{"formula": "monoclinic Ni2MnCl6", "sg": "C2/m, No. 12", "xc": "r²SCAN+U+rVV10", "hole effective mass along the b axis [mₑ]": 0.89, "m*h (25° off [101]) [mₑ]": 41}